F at the coherent interface of W(001) with TiN(001), one solute per 0.80 nm² of interface, lattice-matched at 1:1 surface cells with a 0° twist, mismatch strain of 5.9% and 5.9% taken up by TiN by PBEsol (remark: not checked against measurements; an idealized interface, with no sites tried inside the TiN; a lower, rearranged form isn't counted) → segregation energy from a substitutional site in bulk W (negative if bound) (most stable site) -1.94 eV
Ni at the symmetric Σ7 [-111] tilt grain boundary on the (321) plane in bcc W, replacing tungsten 0.7 Å from the grain-boundary plane, one solute atom for every 0.94 nm² by r²SCAN (remark: this method missed its lab check) → segregation energy from a substitutional site in bulk W (negative if bound) -0.53 eV